compound	space group	case	theory	result
C2Cl4N3P	Cmcm	-0.5% biaxial strain in the (001) plane	M06-2X	calculated band gap E<sub>g</sub> 7.53 eV
HfAuAg4	F-43m	-	PET-MAD-S 1.6 (machine-learned potential)	V/N 18.0 A^3/atom
trigonal SrPb<sub>2</sub>As<sub>2</sub>	P-3m1	-	r2SCAN	directionally averaged hole effective mass (harmonic mean) 0.273 mₑ; Voigt–Reuss–Hill shear modulus 6.34 GPa; Young's modulus (Voigt–Reuss–Hill average) 18.06 GPa; C<sub>11</sub> 56.06 GPa; C<sub>12</sub> 52.73 GPa
tetragonal Co<sub>4</sub>Pt<sub>5</sub>Cu	P4/mmm	-	LDA	C<sub>13</sub> 205.2 GPa; C<sub>33</sub> 356.5 GPa; C<sub>44</sub> 147.2 GPa; maximum atom-resolved spin moment 1.809 μB; magneto-crystalline anisotropy energy per atom (positive values indicate an easy axis) 0.643 meV per atom; magnetocrystalline anisotropy energy density (positive for an easy axis) 8.130 MJ/m³
rhombohedral TiNi<sub>3</sub>	R-3m	-	r2SCAN	calculated band gap E<sub>g</sub> 0.00 eV
trigonal BiGaSO<sub>6</sub>	P312	-	PBEsol	directionally averaged hole effective mass (harmonic mean) 0.629 mₑ; Voigt–Reuss–Hill shear modulus 71.79 GPa; Young's modulus (Voigt–Reuss–Hill average) 188.1 GPa; C<sub>11</sub> 304.8 GPa; C<sub>12</sub> 151.1 GPa; C<sub>13</sub> 97.24 GPa
Cs4Sr2Cl4IBr3	Amm2	-	r2SCAN	calculated band gap E<sub>g</sub> 4.85 eV
tetragonal RbKCdO<sub>2</sub>	I4mm	-3% biaxial strain in the (001) plane	PBEsol+D3(BJ)	V/N 20.6 A^3/atom
L12 TiPd<sub>3</sub>	-	-3.6% uniaxial strain along [111], other dimensions held	HSE12s	calculated band gap E<sub>g</sub> 0.00 eV
orthorhombic K<sub>2</sub>TlAs	Amm2	-	r2SCAN	V/N 36.1 A^3/atom
trigonal Ta<sub>4</sub>MoSi<sub>3</sub>C<sub>8</sub>	P3m1	-	r2SCAN	V/N 12.6 A^3/atom
trigonal NaCuBrI	P3m1	-	r2SCAN	mass density 3.938 g/cm^3; mean nearest-neighbor separation 2.596 Å; lattice constant a 4.389 Å; unit-cell edge length c 7.413 Å; Na-site bond length averaged over the 4 nearest neighbours 2.840 Å